When B on C's site next to Ge on C's site in C (Fd-3m) (charge 0, spin 1/2, about C3v symmetry, nucleus: C with 4 C at 1.53 to 1.54 Å, 3.69 Å from the atom with the most spin, mean of 3 alike) is calculated with HSE06, the smallest-magnitude principal component of the carbon-13 HFC tensor is 6.48 MHz, the intermediate-magnitude principal value of the ¹³C hyperfine tensor is 6.60 MHz, the ¹³C hyperfine principal value A<sub>zz</sub> (largest in magnitude) is 12.1 MHz and the core contribution to A<sub>iso</sub>(¹³C) is -1.53 MHz.
When Si on C's site next to interstitial O in 4H-SiC (P63mc) (4H polytype, charge +1, spin 1/2, on the quasi-cubic site of C, about C1 symmetry, nucleus: C with 4 Si at 1.86 to 1.90 Å, 3.08 Å from the atom with the most spin, mean of 2 alike) is calculated with HSE06 (remark: this charge is never the stable one), the smallest-magnitude principal component of the carbon-13 HFC tensor is 9.85 MHz, the intermediate-magnitude principal value of the ¹³C hyperfine tensor is 10.0 MHz, the ¹³C hyperfine principal value A<sub>zz</sub> (largest in magnitude) is 18.2 MHz and the core contribution to A<sub>iso</sub>(¹³C) is -2.72 MHz.